Calculated properties

r²SCAN gives an O atom (bonded to 4 Zn; 3.90 Å from the defect) at an O vacancy holding one H (charge -1; as H on metal; the missing O was bonded to 1 Ga and 3 Zn; nearest metals Zn at 1.5 Å, Ga at 1.7 Å, Zn at 2.0 Å, Zn at 2.3 Å and Ga at 3.5 Å) in amorphous In-Ga-Zn oxide (In:Ga:Zn = 1:3:6) (remark: not checked against measurements; a learned potential made the glass; metals trap two of the electrons, and in HSE06 such forms are almost never as stable as charge +1; without the cell's charged background, about 0.2 eV higher per unit of positive charge; with the core hole its sign may differ) an initial-state O 1s binding-energy shift (relative to its element's mean in the defect-free film) of -0.20 eV and an initial-state O 1s binding-energy shift (relative to the same atom without the defect) of -0.03 eV.
r²SCAN gives an O atom (bonded to 1 Ga and 3 Zn; 3.12 Å from the defect) at an O vacancy holding one H (charge +1; as H on metal; the missing O was bonded to 2 Ga and 1 Zn; nearest metals Ga at 1.7 Å, Ga at 1.7 Å, Zn at 2.6 Å, Ga at 3.5 Å and Zn at 3.5 Å) in amorphous In-Ga-Zn oxide (In:Ga:Zn = 2:3:1) (remark: not checked against measurements; a learned potential made the glass; includes a lasting rearrangement of the glass; without the cell's charged background, about 0.2 eV higher per unit of positive charge; with the core hole its sign may differ) an initial-state O 1s binding-energy shift (relative to its element's mean in the defect-free film) of 0.59 eV and an initial-state O 1s binding-energy shift (relative to the same atom without the defect) of -0.01 eV.
r²SCAN gives an O atom (bonded to 2 In and 2 Zn; 3.02 Å from the defect) at an O vacancy holding one H (charge +1; as H on metal; the missing O was bonded to 3 In; nearest metals In at 1.7 Å, In at 2.0 Å, In at 3.3 Å, Zn at 3.5 Å and In at 3.6 Å) in amorphous In-Zn oxide (In:Zn = 2:1) (remark: not checked against measurements; a learned potential made the glass; includes a lasting rearrangement of the glass; without the cell's charged background, about 0.2 eV higher per unit of positive charge; with the core hole its sign may differ) an initial-state O 1s binding-energy shift (relative to its element's mean in the defect-free film) of -0.14 eV and an initial-state O 1s binding-energy shift (relative to the same atom without the defect) of -0.31 eV.
r²SCAN predicts that an O atom (bonded to 2 In and 2 Ga; to 2 In and 1 Ga without the defect; 2.79 Å from the defect) at an O vacancy holding one H (charge -1; as H on metal; the missing O was bonded to 1 In and 2 Ga; nearest metals Ga at 1.7 Å, Ga at 1.9 Å, In at 2.2 Å, In at 3.2 Å and Ga at 3.5 Å) in indium gallium oxide (amorphous, 1 In per 2 Ga) (remark: not checked against measurements; a learned potential made the glass; the structure isn't a minimum in HSE06; metals trap two of the electrons, and in HSE06 such forms are almost never as stable as charge +1; without the cell's charged background, about 0.2 eV higher per unit of positive charge; with the core hole its sign may differ) has an initial-state O 1s binding-energy shift (relative to its element's mean in the defect-free film) of -0.33 eV and an initial-state O 1s binding-energy shift (relative to the same atom without the defect) of 0.27 eV.
r²SCAN predicts that an O atom (bonded to 1 In and 3 Zn; 3.32 Å from the defect) at interstitial H (charge +1; as a hydroxyl; nearest metals Zn at 2.3 Å, Zn at 2.4 Å, In at 2.7 Å, Zn at 2.9 Å and Zn at 3.2 Å) in amorphous In-Zn oxide (In:Zn = 1:3) (remark: not checked against measurements; a learned potential made the glass; includes a lasting rearrangement of the glass; without the cell's charged background, about 0.2 eV higher per unit of positive charge; with the core hole its sign may differ) has an initial-state O 1s binding-energy shift (relative to its element's mean in the defect-free film) of 0.13 eV and an initial-state O 1s binding-energy shift (relative to the same atom without the defect) of 0.02 eV.
r²SCAN gives an O atom (bonded to 1 In and 2 Zn; 3.01 Å from the defect) at an O vacancy (charge 0; the missing O was bonded to 2 In and 2 Zn; nearest metals In at 1.7 Å, Zn at 2.1 Å, Zn at 2.4 Å, In at 2.6 Å and Zn at 3.2 Å) in amorphous In-Zn oxide (In:Zn = 1:2) (remark: not checked against measurements; a learned potential made the glass; it may ionize in a larger cell; with the core hole its sign may differ) an initial-state O 1s binding-energy shift (relative to its element's mean in the defect-free film) of -0.12 eV and an initial-state O 1s binding-energy shift (relative to the same atom without the defect) of 0.18 eV.
r²SCAN predicts that an O atom (bonded to 4 In; 2.94 Å from the defect) at an O vacancy (charge +2; the missing O was bonded to 3 In; nearest metals In at 2.1 Å, In at 2.2 Å, In at 2.4 Å, In at 2.8 Å and In at 3.3 Å) in In2O3 (amorphous) (remark: not checked against measurements; a learned potential made the glass; without the cell's charged background, about 0.2 eV higher per unit of positive charge; with the core hole its sign may differ) has an initial-state O 1s binding-energy shift (relative to its element's mean in the defect-free film) of 0.04 eV and an initial-state O 1s binding-energy shift (relative to the same atom without the defect) of 0.38 eV.
r²SCAN gives an O atom (bonded to 2 In and 1 Ga; 2.69 Å from the defect) at an O vacancy with one H 4.0 Å away (charge -1; as H on metal; the missing O was bonded to 1 In, 1 Ga and 1 Zn; the metals nearest to the vacant site are Ga at 1.4 Å, In at 1.7 Å, Zn at 2.2 Å, Zn at 3.3 Å and In at 3.5 Å) in amorphous InGaZnO4 (remark: not checked against measurements; a learned potential made the glass; metals trap two of the electrons, and in HSE06 such forms are almost never as stable as charge +1; without the cell's charged background, about 0.2 eV higher per unit of positive charge; with the core hole its sign may differ) an initial-state O 1s binding-energy shift (relative to its element's mean in the defect-free film) of -0.02 eV and an initial-state O 1s binding-energy shift (relative to the same atom without the defect) of 0.13 eV.